r²SCAN with HSE06 band edges run on Nb3Ga2 on diamond(110) (remark: this method failed its lab check) finished: Schottky barrier Φ_n = 4.09 eV, Schottky barrier Φ_p = 1.21 eV
r²SCAN with hybrid band edges run on amorphous Nb0.9Y0.1O2.4/InAs stack (remark: a learned potential made the glass; this method failed its lab check) finished: electron barrier height = 2.143 eV, hole barrier height = 3.132 eV
r²SCAN with HSE06 band edges run on 6H-SiC(0001)/Au3Cu interface (remark: this method failed its lab check) finished: Schottky barrier Φ_n = 1.37 eV, Schottky barrier Φ_p = 1.54 eV
r²SCAN+rVV10 with HSE06 band edges run on NaI(100) [Fm-3m] covered by WC(10-10) [P-6m2] (remark: this method failed a lab check: a barrier's change between two metals on one substrate) finished: Schottky barrier Φ_n = 3.47 eV, Schottky barrier Φ_p = 1.00 eV
r²SCAN with HSE06 band edges run on AlGaN2(0001)/Nb4N5 interface (remark: this method failed its lab check) finished: Schottky barrier Φ_n = 1.68 eV, Schottky barrier Φ_p = 2.50 eV
r2SCAN meta-GGA run on Te in place of Si at the interface of C49-TiSi2(131) on Si(111), 1.3×10¹⁴ per cm² (remark: an idealized interface; this method failed its lab check) finished: Schottky barrier height for electrons, φ_Bn = 0.31 eV, Schottky barrier height for holes = 0.47 eV
r²SCAN+rVV10 with HSE06 band edges run on monolayer MoS2 on Pb(111) (remark: this method failed a lab check: a barrier's change between two contacts, against spectra) finished: Schottky barrier Φ_n = 0.297 eV, Schottky barrier Φ_p = 1.781 eV
r²SCAN+rVV10 with HSE06 band edges run on CaF2(111) [Fm-3m] covered by NbAs(103) [I41md] (remark: this method failed a lab check: a barrier's change between two metals on one substrate) finished: Schottky barrier Φ_n = 3.46 eV, Schottky barrier Φ_p = 6.03 eV
r²SCAN with hybrid band edges run on amorphous MgO/InGaAs2 stack (remark: a learned potential made the glass; this method failed its lab check) finished: electron barrier height = 2.218 eV, hole barrier height = 2.922 eV
r²SCAN+rVV10 with HSE06 band edges run on RbSmS2(10-14) [R-3m] covered by TiSb2(112) [I4/mcm] (remark: this method failed a lab check: a barrier's change between two metals on one substrate; 4f levels left out) finished: Schottky barrier Φ_n = 1.06 eV, Schottky barrier Φ_p = 2.03 eV
r²SCAN+rVV10 with HSE06 band edges run on SrMnO3(111) [Pm-3m] covered by NbAu2(10-10) [P6/mmm] (remark: this method failed a lab check: a barrier's change between two metals on one substrate) finished: Schottky barrier Φ_n = 0.28 eV, Schottky barrier Φ_p = 1.67 eV
r²SCAN with HSE06 band edges run on AlAs(110)/Lu interface (remark: this method failed a lab check: a barrier's change between two contacts on one III–V crystal; this method failed a lab check: a barrier's change between two nitrides or other such compounds on Si or Ge) finished: Schottky barrier Φ_n = 0.55 eV, Schottky barrier Φ_p = 1.44 eV
r²SCAN with HSE06 band edges run on Bi on AlAs(110) (remark: this method failed a lab check: a barrier's change between two contacts on one III–V crystal; this method failed a lab check: a barrier's change between two nitrides or other such compounds on Si or Ge) finished: Schottky barrier Φ_n = 1.01 eV, Schottky barrier Φ_p = 0.98 eV
r²SCAN+rVV10 with HSE06 band edges run on Ge(100) [Fd-3m] covered by WC(10-10) [P-6m2] (remark: this method failed a lab check: a barrier's change between two metals on one substrate) finished: Schottky barrier Φ_n = 0.59 eV, Schottky barrier Φ_p = 0.08 eV
r²SCAN+rVV10 with HSE06 band edges run on Ni(001)/GeO2(110) (rutile type) stack finished: Schottky barrier Φ_n = 1.25 eV
r²SCAN+rVV10 with HSE06 band edges run on Si(111) [Fd-3m] covered by Sn(101) [I41/amd] (remark: this method failed a lab check: a barrier's change between two metals on one substrate) finished: Schottky barrier Φ_n = 0.72 eV, Schottky barrier Φ_p = 0.40 eV; vs measured: Sn on Si: Schottky barrier for electrons 0.58 eV (100 to 200 K, n-type, polycrystalline contact, (111) and (100) faces, C-V)
r²SCAN+rVV10 with HSE06 band edges run on HfO2(001) [Pbca] covered by ZrH2(112) [I4/mmm] (remark: this method failed a lab check: a barrier's change between two metals on one substrate) finished: Schottky barrier Φ_n = 1.04 eV, Schottky barrier Φ_p = 4.97 eV
r²SCAN+rVV10 with HSE06 band edges run on Sc2Si2O7(110) [C2/m] covered by ZrSiS(001) [P4/nmm] (remark: this method failed a lab check: a barrier's change between two metals on one substrate) finished: Schottky barrier Φ_n = 2.63 eV, Schottky barrier Φ_p = 3.76 eV
r²SCAN with HSE06 band edges run on AlGaAs2(001)/Nb interface (remark: this method failed a lab check: a barrier's change between two contacts on one III–V crystal; this method failed a lab check: a barrier's change between two nitrides or other such compounds on Si or Ge) finished: Schottky barrier Φ_n = 0.89 eV, Schottky barrier Φ_p = 0.85 eV
r²SCAN+rVV10 with HSE06 band edges run on Al5C3N(0001) [P63/mmc] covered by PrMg(100) [Pm-3m] (remark: this method failed a lab check: a barrier's change between two metals on one substrate; 4f levels left out) finished: Schottky barrier Φ_n = 0.26 eV, Schottky barrier Φ_p = 2.04 eV
r²SCAN+rVV10 with HSE06 band edges run on Ca(111)/Ga2O3(100) (β-gallia type) stack finished: Schottky barrier Φ_n = -0.34 eV
r²SCAN+rVV10 with HSE06 band edges run on InGaSb2(100) [P-4m2] [zincblende (110)] covered by TaB(001) [Cmcm] (remark: this method failed a lab check: a barrier's change between two metals on one substrate) finished: Schottky barrier Φ_n = 0.37 eV, Schottky barrier Φ_p = -0.26 eV
r²SCAN+rVV10 with HSE06 band edges run on Ir(001)/rock salt-type LiF(110) stack finished: Schottky barrier Φ_n = 6.61 eV
r²SCAN+rVV10 with HSE06 band edges run on BN(110) [F-43m] covered by Co(110) [Fm-3m] (remark: this method failed a lab check: a barrier's change between two metals on one substrate) finished: Schottky barrier Φ_n = 3.33 eV, Schottky barrier Φ_p = 2.46 eV
r²SCAN with HSE06 band edges run on Ge(001)/Y2In interface (remark: this method failed its lab check) finished: Schottky barrier Φ_n = 0.24 eV, Schottky barrier Φ_p = 0.41 eV
r²SCAN+rVV10 with HSE06 band edges run on Pb(111)/sinoite-type Si2N2O(110) stack finished: Schottky barrier Φ_n = 4.16 eV
HSE06 hybrid DFT run on As-doped Er3Si5(11-21)/Si(001) interface (As on Si site), incorporated dose: 1.69x10^14 at/cm2 (remark: a lone dopant may differ; an idealized interface; the same calculation in r2SCAN failed its lab check) finished: Schottky barrier height for electrons, φ_Bn = 0.71 eV, Schottky barrier height for holes = 0.44 eV
r²SCAN with HSE06 band edges run on SiGe(110)/PtGa2 interface (remark: this method failed its lab check) finished: Schottky barrier Φ_n = 0.82 eV, Schottky barrier Φ_p = 0.21 eV
r²SCAN with HSE06 band edges run on NbSi2 on 6H-SiC(000-1) (remark: this method failed its lab check) finished: Schottky barrier Φ_n = 0.97 eV, Schottky barrier Φ_p = 1.94 eV
r²SCAN with HSE06 band edges run on 6H-SiC(000-1)/MoNi3 interface (remark: this method failed its lab check) finished: Schottky barrier Φ_n = 1.42 eV, Schottky barrier Φ_p = 1.49 eV
r²SCAN with HSE06 band edges run on Si(110)/Pt2Si interface, with segregated Y (remark: this method failed its lab check) finished: Schottky barrier Φ_n = 0.61 eV, Schottky barrier Φ_p = 0.51 eV
r²SCAN with HSE06 band edges run on Si(111)/YB12 interface (remark: this method failed its lab check) finished: Schottky barrier Φ_n = 0.24 eV, Schottky barrier Φ_p = 0.87 eV